r2SCAN+rVV10 gives a Cr2AlC(0001)/GaP(111)B stack (remark: this method failed a lab check: work of separation) a work of separation of 3.60 J/m².

r2SCAN+rVV10 with HSE06 band edges gives P21 HfZrO4(001) [ferroelectric hafnia (100)] on Fm-3m MnS(100) a valence offset (film less substrate) of -2.97 eV and a conduction offset (film less substrate) of -0.0697 eV.